crystal	symmetry	system	theory	remark	electron effective mass [m₀]
Hg₃Se₄Sn	I4̄2m, no. 121	-	WC	-	0.24
SSe₇Sn₄	Cm, no. 8	free-standing 2D crystal, 1-layer	rVV10	doubtful	0.34